DFT results

Task: estimate the LDA on r2SCAN+rVV10 geometries result for a freestanding (0001)-oriented film of wurtzite ZnO (P63mc, 10 cation layers thick) (2×2 in-plane cell, positive termination decorated with F⁻ and negative termination with H⁺, 2 of each per 36 Å²) (remark: not checked against measurements; sensitive to the arrangement of H).
Answer: vacuum level at the polarization's positive face minus that at its negative face 2.52 eV

Q: What does r2SCAN on r2SCAN+rVV10 geometries give for a free-standing ZrO$_{2}$ slab (parent phase: polar orthorhombic Pca21, orientation: (001), cation layers: 7) (bulk P ∥ c, clean slab, +/− faces set by P as cut) (remark: not checked against measurements; the film left that phase as it relaxed, and what it became depends on the search)?
A: The vacuum level at the polarization's positive face minus that at its negative face is 0.02 eV.